| Compound | Symmetry | Method | Remark | Energy relative to the composition-weighted average of CaTiO3 and CaTiS3 in their I4/mcm forms [meV per atom] |
|---|---|---|---|---|
| Ca2Ti2S3O3 | Fmm2, No. 42 | DFT-HSE06 | doubtful: the cell and its end members may not have kept one structure | 24.78 |